Simulation summary

At the DFT (r2SCAN) level, substitutional Ta on the Rh site at the Σ3 (112)[11̄0] symmetric tilt grain boundary of CsCl-type RhAl (most stable site, one solute atom per 0.87 nm²) shows a shortest Ta-Al distance from the solute of 2.61 Å, a shortest Ta-Rh distance from the solute of 2.87 Å, a Bader charge of the Ta solute of -0.35 e, a Hirshfeld magnetic moment of the Ta solute of 0.00 μB and a Voronoi volume of the Ta solute of 14.8 Å³.
At the DFT (r2SCAN) level, Ta substituting for Al at the (101)[010] symmetric tilt grain boundary in θ-CuAl2 (most stable site, one solute atom per 0.92 nm²) (remark: a lower structure of the clean boundary exists) shows a shortest Ta-Al distance from the solute of 2.72 Å, a shortest Ta-Cu distance from the solute of 2.78 Å, a Bader charge of the Ta solute of 0.17 e and a Voronoi volume of the Ta solute of 16.9 Å³.
At the DFT (r2SCAN) level, the Σ5 (210)[001] symmetric tilt CSL boundary in L1₂ Al₃Sc with Sc substituted by Ta (most stable site, one solute atom per 1.12 nm²) shows a shortest Ta-Al distance from the solute of 2.75 Å and a Voronoi volume of the Ta solute of 17.1 Å³.